DFT results

[PBEsol] ordered La₄Si₀.₅Ge₂.₅ in I-4, No. 82, neutral N interstitial (Nᵢ), 28-atom cell (remark: doubtful: the average over energy may be far from the value at the Fermi level itself, and can even change the other way): near-Fermi-level density of states (DOS, window half-width ≈ 0.4 eV) = 0.648 states/eV per atom
[PBEsol] ScPdAuAg in I-4m2, neutral Ag vacancy, 32-atom cell, from the pure elements: E_form = 1.09 eV
[r²SCAN] Ba2SrCa in F-43m, (110) surface, 9.9 Å film: mean NN distance = 4.044 Å, vertical distance between the film's topmost and bottommost nuclei = 6.915 Å, minimum interatomic distance = 3.942 Å
[vdW-DF3-opt2] Hf3S4SeTe in Cm, sheet, 2 layers (remark: doubtful): ionization energy = 5.27 eV
[PET-OMat-S (machine-learned potential)] SnGe₈Si₃ in Cm, No. 8, neutral Ge vacancy (VGe) (site 6 of 8), 24-atom cell, from the pure elements (remark: doubtful: a label or description may not fit the structure that was computed): E_form = 2.31 eV
[HSE06] CdGeO3 perovskite in Pnma, Bi substituting for Ge, 1 in 8: calculated max. energy gap near EF = 1.231 eV, calculated gap between the highest occupied and lowest unoccupied levels = 0.337 eV, net spin magnetization integrated over the cell = 1 Bohr magnetons, maximum atom-resolved spin moment = 0.170 Bohr magnetons
[r²SCAN] CoNi₂Cu in I4/mmm, No. 139, (100) surface, 7.0 Å film: net magnetization = 0.80 μB per atom
[PBEsol] CuIrS₂ in P2₁/m, No. 11: Debye temperature ΘD from the average sound velocity = 264.3 K
[r2SCAN+SOC] Au₄Cu₂Zn₃ in C2/m, No. 12, (001) surface, 17.7 Å film (remark: doubtful: it includes the strain energy of another functional's geometry): surface energy per unit area = 0.94 J/m2
[WC] ordered In₀.₈₇₅Al₀.₁₂₅ in Fm-3m, No. 225, neutral In vacancy (VIn) (next to 12 In), 32-atom cell, Al-rich (remark: doubtful: it includes the strain energy of another functional's geometry): E_form = 0.13 eV
[r²SCAN] MgCdZnSe₃ in P3m1, No. 156, As-for-Se substitution (AsSe) (next to 1 Cd and 3 Mg), 1 in 12: a = 4.161 Å, c lattice constant = 10.38 Å, mean distance between the dopant and its 4 nearest neighbours = 2.580 Å, ΔV/V (per-atom volumes) = 0.147 %
[LDA] InSiTe3 in P-31m, Rh substituting for Si, 1 in 6 (remark: doubtful): net spin magnetization integrated over the cell = 0.001 Bohr magnetons, maximum atom-resolved spin moment = 0.000 Bohr magnetons
[HSE06+D3] TaO₂I in Cmcm, No. 63, two-dimensional structure, 1 layer: energy of cleavage = 0.18 J/m2
[v2-sregTM] Ti₄ZnInN₂ in P-6m2, No. 187, neutral antisite Ti on the In sublattice (TiIn), 32-atom cell: near-Fermi-level density of states (DOS, window half-width ≈ 0.4 eV) = 0.597 states/eV per atom
[r²SCAN] Y₄Pt₄GaSn in P4/m, No. 83: density ρ = 10.20 g cm⁻³, mean NN distance = 2.844 Å, a = 7.611 Å, c lattice constant = 3.723 Å, mean separation ⟨d⟩ between tin and its 14 closest neighbors = 3.351 Å, mean separation ⟨d⟩ between gallium and its 14 closest neighbors = 3.276 Å
[WC] Ti3Ge in Cmcm, (110) surface, 10.0 Å film (remark: doubtful: it includes the strain energy of another functional's geometry): surface energy per unit area = 2.20 J/m2
[r²SCAN] cubic perovskite SrFeO3 in Pm-3m, Zr substituting for Sr, 1 in 7: a = 3.846 Å, ΔV/V (per-atom volumes) = 1.433 %
[PBEsol] In₂STe₂ in Fdd2, No. 43, neutral Ne interstitial (Neᵢ), 30-atom cell, from the pure elements: E_form = 0.06 eV
[r²SCAN] SrRh2Ga2 in I4/mmm: near-Fermi-level density of states (DOS, window half-width ≈ 0.2 eV) = 0.290 states/eV per atom
[r2SCAN+D3(BJ)] TiCl₂ in C2/m, No. 12: volume = 19.6 Å³ per atom
[HSE06] La₃Mn₂N₅ in Immm, No. 71, (100) surface, 5.4 Å film (remark: not the ground state): maximum atom-resolved spin moment = 3.177 Bohr magnetons
[GAM] ScTi2PtN in I4/mcm, (100) surface, 8.5 Å film: work function = 3.09 eV
[r²SCAN] Ti₁₂In₃Sn in Pmmm, No. 47, Zn-for-In substitution (ZnIn) (site 1 of 2), 1 in 6: a = 5.205 Å, b lattice parameter = 5.211 Å, c lattice constant = 10.43 Å, mean distance between the dopant and its 12 nearest neighbours = 2.839 Å, ΔV/V (per-atom volumes) = -1.325 %
[HSE06] AlB2-type ScZn₂ (remark: doubtful: it includes the strain energy of another functional's geometry): ΔHf = -0.37 eV/atom
[PET-OMat-S+D3(BJ) (machine-learned potential)] MgAl₂Se₃S in Cm, No. 8: compression modulus = 43 GPa
[HISS] Cu₂HfS₃ in P2₁/m, No. 11, (010) surface, 7.3 Å film: calculated electronic band gap = 2.63 eV
[SOGGA] YRhP in I4₁md, No. 109: near-Fermi-level density of states (DOS, window half-width ≈ 0.4 eV) = 0.544 states/eV per atom
[HSEsol] VGe₂ in I4/mmm, No. 139, (100) surface, 9.7 Å film: calculated electronic band gap = 0.00 eV
[HSE06] ScPd in Cmcm, No. 63, (110) surface, 9.4 Å film: near-Fermi-level density of states (DOS, window half-width ≈ 0.2 eV) = 0.631 states/eV per atom
[PBEsol] PbCdSn2Te4 in C2/m, (010) surface, 6.6 Å film: work function = 4.38 eV
[r²SCAN] Zr₂IrPtSi₂ in Pmn2₁, No. 31, (100) surface, 5.8 Å film: work function = 4.39 eV
[r2SCAN+D3(BJ)] TiMo₃S₄Se₄ in P3m1, No. 156, Br-for-S substitution (BrS) (site 1 of 4), 1 in 16: energy of substitution = 1.34 eV